[r²SCAN+rVV10] monoclinic Ba2La3S6 (C2/m): atomic volume = 31 Å³/atom
[r²SCAN+rVV10] C7H11N3O5 (P21): distance between the nearest hydrogen and oxygen atoms = 0.97 angstrom, distance between the nearest hydrogen and nitrogen atoms = 1.03 angstrom, distance between the nearest carbon and hydrogen atoms = 1.09 angstrom, distance between the nearest carbon and oxygen atoms = 1.22 angstrom, distance between the nearest carbon and nitrogen atoms = 1.37 angstrom